formula & case & functional & remark & minimum H–host separation [Å] & nearest-neighbour count of H \\
\hline
an extra H atom in amorphous Ta50C25N25 & mean over cells, at the most stable site & r²SCAN & a learned potential made the glass & 1.92 & 2.7 \\